First-principles data

crystal, system, theory, result
"NiAl (CsCl prototype), Σ3 (112)[1-10] symmetric tilt grain boundary, Ta on Ni site", "most stable solute configuration, Γ = 1/0.80 atoms/nm²", r²SCAN, r_min(Ta–Al) measured from the solute 2.54 Å; r_min(Ta–Ni) measured from the solute 2.73 Å; Bader charge of the Ta solute -1.10 e; Voronoi volume of the Ta solute 13.5 Å³
Ta substituting for Rh at the Σ3 (112)[1-10] symmetric tilt grain boundary in CsCl-type RhAl, "most stable site, one solute atom per 0.87 nm²", r²SCAN, r_min(Ta–Al) measured from the solute 2.61 Å; r_min(Ta–Rh) measured from the solute 2.87 Å; Bader charge of the Ta solute -0.35 e; magnetic moment of the Ta solute (Hirshfeld) 0.00 μB; Voronoi volume of the Ta solute 14.8 Å³